We ran DFT-r2SCAN on an O atom (bonded to 1 In, 1 Ga and 1 Zn; 3.78 Å from the defect) at interstitial H (charge -1; as a hydroxyl; nearest metals Zn at 2.4 Å, Zn at 2.5 Å, Zn at 2.6 Å, In at 3.3 Å and Ga at 3.4 Å) in low-density a-InGaZnO₄ model with ρ = 5.53 g·cm⁻³ (remark: not checked against measurements; a learned potential made the glass; it may ionize in a larger cell; metals trap two of the electrons, and in HSE06 such forms are almost never as stable as charge +1; includes a lasting rearrangement of the glass; without the cell's charged background, about 0.2 eV higher per unit of positive charge; with the core hole its sign may differ) and found that its initial-state contribution to the O 1s binding energy shift from the average over O atoms in the defect-free film is -0.67 eV and its change in the atom's initial-state O 1s binding energy on introducing the defect is -0.25 eV.